First-principles data

r²SCAN predicts that orthorhombic AuCs3Ge4 (space group Pmmn) (-0.5% uniaxial strain along [010]) has a mean electron mass of 0.69 m_e.
PET-OMat-S (machine-learned potential) predicts that orthorhombic GaAlCoSc (space group Cmc2_1) has a bulk modulus of 105 GPa.
r²SCAN gives orthorhombic SnAu2S2Se (space group Cmc2_1) (remark: without LO-TO splitting) a top optical phonon of 374 cm-1.
GGA-PBEsol predicts that orthorhombic AlPdZr (space group Imma) has a calculated band gap of 0.00 eV.
HSE gives tetragonal UGeSe (space group I4/mmm) (+0.5% uniaxial strain along [001]) a net moment of 0.71 μB/atom.
GFN1-xTB (tight binding) predicts that Sn3Si2 (space group R3m) (-0.8% uniaxial strain along [11-20]) has an energy relative to the unstrained cell of 0.344 meV/atom and a uniaxial stress, positive in tension of -0.481 GPa.
LAK gives hexagonal AlZn2Pd (space group P6_3/mmc) a calculated band gap of 0.00 eV.
SOGGA predicts that Ge3SeTe2 (space group P-3m1) has a volume of 23.7 Å³/atom.
HSE predicts that orthorhombic copper zinc tin sulphide (space group Ama2) (+1.6% uniaxial strain along [100]) has a density of states within about 0.4 eV of the Fermi level of 0.120 states/eV per atom.
GGA-PBEsol predicts that rhombohedral V4HfCN4 (space group R3m) has a density of states within about 0.2 eV of the Fermi level of 0.624 states/eV per atom.
r²SCAN predicts that cubic SnZnCa2 (space group Fm-3m) has a shear modulus (Hill average) of 29.66 GPa, a Young's modulus (Hill average) of 71.00 GPa, an elastic constant C11 of 70.23 GPa, an elastic constant C12 of 23.42 GPa, an elastic constant C44 of 34.75 GPa and a Poisson's ratio (Hill average) of 0.197.
r²SCAN predicts that rhombohedral Al7Sb5As2 (space group R3m) (at 3 GPa) has a volume of 26.4 Å³/atom.
HSE gives cubic NaCs2NF6 (space group Fm-3m) (at 3 GPa) a mean electron mass of 1.40 m_e.
r²SCAN gives orthorhombic HgNa2Br4 (space group Cmmm) a volume of 29.5 Å³/atom.
GGA-PBEsol gives orthorhombic ordered AgGaSe0.5Te1.5 (space group Fmm2) a volume of 24.0 Å³/atom.
GLLB-SC gives orthorhombic ordered In0.5Ga0.5S0.5Se0.5 (space group Pmn2_1) a hole mass (harmonic mean over directions) of 0.797 m_e.
HSE gives monoclinic ordered Al1.5Ga0.5Se3 (space group Cm) (+3% biaxial strain in the (001) plane) a calculated band gap of 3.07 eV.
r²SCAN gives cubic Cu7Rh (space group Fm-3m) (-1% biaxial strain in the (001) plane) a volume of 11.8 Å³/atom.
rVV10 gives orthorhombic PbSrPBr (space group Pmm2) (remark: without LO-TO splitting) a top optical phonon of 267 cm-1.
PBEsol0 gives rhombohedral AgRuF6 (space group R-3) (+2.4% uniaxial strain along [0001], other dimensions held) a calculated band gap of 3.07 eV.
SCAN+rVV10 gives AgLaPt2Al2 (space group P-3m1) a density of states within about 0.2 eV of the Fermi level of 0.482 states/eV per atom.
r²SCAN predicts that Ba2BiTaO6 (space group R-3) has a volume of 15.8 Å³/atom.
PBEsol+DMFT predicts that tetragonal Mn2CaP2 (space group I4/mmm) (+1% biaxial strain in the (001) plane) has a largest lasting moment of a d shell in the paramagnet of 0.973 μB, a largest instantaneous moment of a d shell of 2.103 μB and a mass enhancement of the quasiparticles of 2.277.
r²SCAN predicts that cubic aluminium (space group Pm-3n) has a lattice constant a of 5.074 Å, a density of 2.744 g/cm³, a mean distance to the nearest neighbour of 2.612 Å and a shortest distance from Al to another atom of 2.537 Å. Measurements on Al (phase not stated) find a density of 2.7 g/cm³ (293 K, cubic).